According to r2SCAN+U, ZnMnF4 (space group P21/c, monoclinic) has a bulk modulus of 82 GPa.